Computed values

CsK2LiGe4 (space group Pnma) / HSE06 / theoretical direct gap E_g^dir 1.90 eV / theoretical electronic band gap E_g with SOC included 1.85 eV
silicon dioxide (space group I-43m, no. 217) / HSE06 / theoretical energy gap 7.50 eV [experiment: SiO2 (amorphous, fused silica): band gap 9.0 eV (298 K)]
In2TeS5 (space group P1, no. 1) / r2SCAN+rVV10 / mass density 3.89 g/cm³ / energy above the convex hull of competing phases 114 meV atom⁻¹ / atomisation energy per atom 3.27 eV/atom
W2Fe4O9 (space group Cc, no. 9) / r2SCAN+U (remark: the magnetic order is undecided) / net spin moment 0.00 Bohr magnetons per atom
Bi3Ag5Sr (space group Pnma, no. 62) / r2SCAN / ΔE_f -0.13 eV/atom
Ga3Cd2P3Se2 (space group P21, no. 4) / r2SCAN+rVV10 / ΔE_f -0.56 eV/atom
Cr2CdTe4 (space group Fd-3m, no. 227) / HSE06 / theoretical energy gap 0.44 eV
MoBa2N2 (space group Pnma, no. 62) / r2SCAN / ΔE_f -0.71 eV/atom
RhTlO3 (space group Fd-3m, no. 227) / r2SCAN / ΔE_f -0.89 eV/atom
Li2Mg6FeGaO14C2 (space group Pc, no. 7) / r2SCAN+U / mass density 3.09 g/cm³
Al6Fe3MoSi2 (space group P4/nmm, no. 129) / PBEsol (remark: the magnetic order is undecided) / net spin moment 0.01 Bohr magnetons per atom
BiAg2IO6 (space group R-3, no. 148) / diffusion Monte Carlo on cohesion (with LDA's fixed nodes) / atomisation energy per atom calculated with diffusion QMC 2.98 eV/atom
Mo12Mn12C5 (space group F-43m), double counting: fixed, bands: r2scan, kelvin: 600 / r2SCAN+DMFT at 600 K with a fixed double counting / magnetic-ion character at the poorer band edge in DMFT, set to 0 if gapless or if a wide band determines the gap 0.00 %
Sn5CdSb2 (space group I-42m, no. 121) / r2SCAN+rVV10 / atomic volume 35.2 Å3/atom
AlHfO5B (space group Cc, no. 9) / r2SCAN / net spin moment 0.00 Bohr magnetons per atom
BaCo2Ge2 (space group I4/mmm) / r2SCAN / mass density 6.59 g/cm³ / energy above the convex hull of competing phases 53 meV atom⁻¹ / atomisation energy per atom 4.18 eV/atom / density of states at the Fermi energy 0.29 per eV per atom
vanadium monoselenide (space group P63/mmc, no. 194) / HSE06+D3 / theoretical direct gap E_g^dir 2.87 eV / mass density 6.15 g/cm³ / energy above the convex hull of competing phases -204 meV atom⁻¹
AgC2Sb (space group P-1, no. 2) / r2SCAN+rVV10 / atomic volume 16.8 Å3/atom
Mn2NF (space group Cmmm, no. 65) / r2SCAN / atomic volume 11.7 Å3/atom
Hf4Ta3 (space group P6/mmm) / r2SCAN / bulk elastic modulus 135 GPa
CaCr2Te4 (space group Fd-3m) / r2SCAN+rVV10 / mass density 5.09 g/cm³ / atomisation energy per atom 3.52 eV/atom
LaNi2Pt3 (space group P6/mmm), double counting: fixed, kelvin: 600 / PBEsol+DMFT at 600 K with a fixed double counting / magnetic-ion character at the poorer band edge in DMFT, set to 0 if gapless or if a wide band determines the gap 0.00 %
TaSnCu2Te5 (space group C2, no. 5) / r2SCAN+rVV10 / ΔE_f -0.18 eV/atom
In2HgGeAs4 (space group I-42m, no. 121) / HSEsol / net spin moment 0.00 Bohr magnetons per atom
Mn2CsSbBr2 (space group Pnma, no. 62) / r2SCAN / net spin moment 0.00 Bohr magnetons per atom
Mn2CaAs2 (space group I4/mmm, no. 139) / r2SCAN / theoretical energy gap 0.30 eV
GaSc2Sr2BaLiAs2O5 (space group Cmme, no. 67), (1 5 1) face / r2SCAN (remark: may be polar) / surface energy per unit area 1.04 J/m^2
WZnN2 (space group P3m1, no. 156) / r2SCAN / mass density 11.27 g/cm³ / atomisation energy per atom 5.17 eV/atom
Ge3Si (space group Pmna, no. 53) / r2SCAN / atomic volume 22.1 Å3/atom
AlNi2Fe6 (space group R-3, no. 148) / r2SCAN / elastic shear modulus 79 GPa / Young's modulus E 206 GPa
calcium metaplumbate (space group R3c, no. 161) / r2SCAN / ΔE_f -1.94 eV/atom
CuWO3F2 (space group P21/m) / r2SCAN+U+rVV10 / elastic shear modulus 49 GPa / Young's modulus E 124 GPa